Simulation summary

ordered Mg0.5Zn0.5O (#166), N_{O}, substituted fraction x = 1/14 by PBE+D3 (remark: doubtful: it includes the strain energy of another functional's geometry) -> substitution energy E_sub 4.9 eV
ordered Si1.5Ge0.5C(010) slab (#9), 15.1-Å-thick slab by GGA-PBE -> WF 4.8 eV
ordered Cd0.2Zn0.8Te (#160) by bond-order (force field) -> wavenumber of the lowest-lying optical phonon at the Brillouin zone centre (negative if imaginary) 32.39 cm⁻¹
KInTe2 (I4/mcm), (101) surface, 11.1 Å film by GGA-PBEsol -> ionization potential 4.8 eV
BAl2InSb2As2 (#38) by r²SCAN -> calculated density 4.819 g/cm3, average nearest-neighbour interatomic distance 2.402 angstrom, a-axis length 4.088 angstrom, unit-cell edge length b 8.287 angstrom, lattice parameter c 11.66 angstrom, average distance from Al to its 4 nearest neighbors 2.566 angstrom
Sr2TiNbO6 (#87), K_{Sr}, substituted fraction x = 1/6 by GGA-PBEsol -> substitution energy E_sub 1.6 eV
ordered Ta0.5Nb0.5VO5 (#6) by GGA-PBEsol -> hole effective mass m_h* harmonically averaged over directions 2.889 m_0
KZnLaH6 (P3m1), neutral La vacancy, 54-atom cell, from the pure elements by PET-MAD-S 1.6 (machine-learned potential) -> formation energy 5.1 eV
PtNiAl2(100) slab (#139), 4.1-Å-thick slab by SevenNet-0 (machine-learned potential) -> γ_surf 1.4 J/m2
ordered InP0.5Sb0.5(11-20) slab (#160), 8.9-Å-thick slab by GGA-PBE -> γ_surf 0.4 J/m2
Sc3YIn2Al3N9 (#157) by PET-OMAD-S (machine-learned potential) -> transverse elastic wave velocity in the polycrystal 4.712 km/s, Debye temperature (elastic) 703.4 K
α-quartz BeF2 (P3121), (0001) surface, 10.6 Å film by GGA-PBE -> E_vac − E_CBM 2.8 eV
InBr3, sheet by HSEsol -> theoretical E_g 4.2 eV
AlVN2H (#187), neutral vanadium antisite on the Al site, (0001) biaxial strain ε = +2% (indexed on the ordered crystal's axes), 35 atoms per cell by GGA-PBEsol -> mean outward displacement of first-shell atoms from the defect site -0.037 angstrom, greatest distance moved by any host atom 0.293 angstrom
NiRu3Al4 (Im-3m) by GGA-PBEsol -> calculated density 7.595 g/cm3, average nearest-neighbour interatomic distance 2.555 angstrom, a-axis length 5.901 angstrom, average distance from Ru to its 8 nearest neighbors 2.555 angstrom, average distance from Ni to its 8 nearest neighbors 2.555 angstrom
NaTl(001) slab (#227), 15.0-Å-thick slab by PET-MAD-S 1.6 (machine-learned potential) -> γ_surf 0.4 J/m2
Ge3SSeTe(010) slab (#8), 8.0-Å-thick slab by LDA -> E_vac − E_CBM 4.1 eV
ScInYGaN4 (P2/m), neutral Y vacancy, 32-atom cell, from the pure elements by PET-OMat-S (machine-learned potential) -> formation energy 7.6 eV
W2MoSi6 (#21), Ta_{W}, substituted fraction x = 1/8 by GGA-PBEsol -> substitution energy E_sub -0.6 eV
PdTe2(111) slab (#205), 7.6-Å-thick slab by GGA-PBEsol -> WF 4.9 eV
LiInO2(110) slab (#141), 7.7-Å-thick slab by GGA-PBEsol -> γ_surf 1.5 J/m2
ordered Hf0.5Zr0.5N (#187) by r²SCAN -> density of electronic states g(E) within roughly 0.4 eV on either side of the Fermi level 0.237 states/eV per atom
ordered In0.8Al0.2P0.4As0.6(100) slab (#119), 4.2-Å-thick slab by r2SCAN+D3(BJ) (remark: doubtful: it includes the strain energy of another functional's geometry) -> γ_surf 0.7 J/m2
ordered In0.75Ga0.25Se0.5S0.5 (#160), neutral In_{Ga}, (0001) biaxial strain ε = +2.4% (indexed on the ordered crystal's axes), 32 atoms per cell, elemental reference states by LDA (remark: doubtful: it includes the strain energy of another functional's geometry) -> formation energy -0.3 eV